Simulation summary

r²SCAN predicts that a Ge$_{Ga}$ center (site 2 of 6) in Al1 Ga6 Sb7 in Cm (1/18 substitution) has a calculated gap between filled and empty levels of 0.000 eV.

DFT-LDA predicts that a (110)-oriented Ge1 O2 surface in C2/m (11.3 Å thick film) (remark: doubtful: it includes the strain energy of another functional's geometry) has a surface energy of 2.10 J/m².

r²SCAN predicts that Al3 Ge1 V12 in Pmmm has a density of states within about 0.4 eV of the Fermi level of 1.274 states/eV per atom.

r²SCAN predicts that a neutral Tb vacancy in TbAg2Si2 in I4/mmm (25-atom cell) has a density of states within about 0.4 eV of the Fermi level of 0.691 states/eV per atom, a spin polarisation near the Fermi level of -63.00 %, a net spin moment of the cell of 24 μB and a largest spin moment on one atom of 6.015 μB.

HSE predicts that a neutral V$_{O}$ center (next to 2 Mn and 2 Ni) in inverse spinel NiMn$_{2}$O$_{4}$ in Imma (28-atom host supercell) has a calculated widest gap near the Fermi level of 1.163 eV, a calculated gap between filled and empty levels of 1.163 eV, a net spin moment of the cell of 0.000 μB and a largest spin moment on one atom of 4.579 μB.

GGA-PBEsol gives the (100) surface of Tb2Ni2Sn in P4/mbm (7.2 Å film) a work function of 3.01 eV.

r²SCAN gives N3 Sc2 Zr2 in C2/m a volume of 13.5 Å³ per atom.

r²SCAN predicts that Al6 Cu7 in R$\bar{3}$m has a lattice constant a of 4.851 Å, a lattice constant c of 25.27 Å, a density of 5.870 g/cm³, a mean distance to the nearest neighbour of 2.495 Å and a shortest distance between two atoms of 2.413 Å.